Simulation summary

[PBE] rhombohedral ScBiFe2O6 (R3), +4.5% biaxial strain in the (0001) plane (remark: doubtful: the run may have ended in a false, metastable or unconverged electronic or spin state): magnetization M = 0.98 μ_B/atom
[PBEsol] WMoIrO9 (P4mm) (remark: doubtful: the average over energy may be far from the value at the Fermi level itself, and can even change the other way): density of states within about 0.4 eV of the Fermi energy = 0.300 states/eV per atom